Formula  System  Theory  Remark  Result
gaseous InMe(dmp)  name: (3-dimethylaminopropyl)(methyl)indium  binary-encounter-Bethe (BEB) theory on Hartree-Fock orbitals with an ωB97M-V threshold  not checked against measurements  total electron-impact ionization cross section at 50 eV 21.4 Å²; total electron-impact ionization cross section at 70 eV 22.7 Å²; total electron-impact ionization cross section at 100 eV 22.1 Å²; total electron-impact ionization cross section at 200 eV 17.6 Å²; total electron-impact ionization cross section at 500 eV 10.5 Å²; total electron-impact ionization cross section at 1000 eV 6.39 Å²
the gas-phase dissociative electron attachment e⁻ + SiH(NHtBu) → Si(NHtBu) + H⁻  -  CCSD(T)//ωB97X-D3(BJ)  not checked against measurements  thermochemical threshold energy at 0 K 2.50 eV
wurtzite AlN with Zn on 33.3% of the cation sites and V on 16.7% of the cation sites  stress-free, one quasi-random Al24Zn16V8N48 cell  HSE06  this method missed its lab check  calculated band gap (counting any defect levels) 1.2 eV
H$_3$PO$_4$-promoted hydrolytic cleavage of the Si(NH$_2$)$_2$-NH bond (Si–N) in cyclic Si(NH$_2$)$_2$NH(SiH$_2$NH) (a cluster model for silicon nitride) in water  3 additional explicit H₂O, etchant at 1 mol L⁻¹, associative reaction path  LC-ωPBE-D3(BJ)/SMD//B3LYP-D4  this method missed its lab check  Gibbs energy of the reactant complex relative to the separated reactants (25 °C) -2.0 kJ/mol; Gibbs energy of the first transition state relative to the separated reactants (Si-O forms, 25 °C) 6.7 kJ/mol; Gibbs energy of the first intermediate relative to the separated reactants (adduct, 25 °C) -37.1 kJ/mol; Gibbs energy of the second transition state relative to the separated reactants (2 H transfers, 25 °C) -38.4 kJ/mol; Gibbs energy of the second intermediate relative to the separated reactants (adduct, 25 °C) -92.4 kJ/mol; Gibbs energy of the third transition state relative to the separated reactants (2 H transfers, 25 °C) -66.9 kJ/mol